r2SCAN+rVV10 predicts that trigonal NiTe2(0001) on B2 PrMg(110) has a work of separation of 1.90 J/m², a shortest distance across of 2.82 Å and a contact potential of 1.26 eV. r2SCAN+rVV10 predicts that R-3m Bi(0001) on P6322 BaAl2O4(0001) (remark: this method failed a lab check: work of separation) has a work of separation of 0.42 J/m². r2SCAN+rVV10 predicts that Ru(0001) on WSi2(110) (molybdenum disilicide structure) has a spacing of 2.02 Å. r2SCAN+rVV10 predicts that MAX-phase Ti2AlN(0001) on spinel MgSc2S4(100) (remark: this method failed a lab check: work of separation) has a work of separation of 2.41 J/m². r²SCAN gives a-SiO2/largely crystalline HfO2 with a mixed GaO_x–SnO_x layer (50% Ga, 50% Sn, dose 3.6×10¹⁴ cations/cm²) (remark: a learned potential made the glass; this method failed its lab check) a threshold shift of 0.028 V, an added thickness of 1.285 Å and an energy per cation from its crystalline oxide of 0.639 eV. r²SCAN gives a Ta3Ir/a-HfSiO4 gate stack (remark: a learned potential made the glass; this method failed a lab check: effective work function on HfO₂) an effective work function of 4.194 eV. r2SCAN+rVV10 predicts that a film of Al(111) on MgF2(101) (remark: this method failed a lab check: a work of adhesion's change between two substrates) has a work of separation of 0.33 J/m², a work of adhesion (at most twice the metal's surface energy) of 0.33 J/m² and a contact angle of 133 degrees. r²SCAN predicts that interstitial F at the CoSi2(001)/Si0.5Ge0.5(001) interface (1.62×10¹⁴ atoms/cm²) (remark: another sort of site lies lower; a lone dopant may differ; an idealized interface; this method failed its lab check) has an electron barrier of 0.34 eV and a hole barrier of 0.26 eV.